{"formula": "Zr(NEtMe)4 adsorbed on Si0.5Ge0.5(100), with OH on each dimer's Si and H on its Ge, on alternate sides of the row", "case": "coverage 0.41 per nm², intact", "xc": "r²SCAN+rVV10", "remark": "one random arrangement of the alloy; at best metastable, as a reacted form is lower in r2SCAN+rVV10", "shortest hydrogen bond (O-H···N, from the surface's H to the acceptor) [Å]": 1.84, "largest change in Zr-N bond length on adsorption [Å]": 0.049, "largest change in C-N bond length on adsorption [Å]": 0.021}